Calculated properties

Within HSE12, Zn$_3$GeSb$_4$ in I$\bar{4}$2m is found to have a density of states within about 0.4 eV of the Fermi level of 0.396 states/eV per atom.
Within hybrid DFT (HSE06), the (010) CdTlBr$_3$ surface in Pnma (8.2 Å slab) (remark: doubtful: a label or description may not fit the structure that was computed) is found to have an ionization energy of 7.2 eV.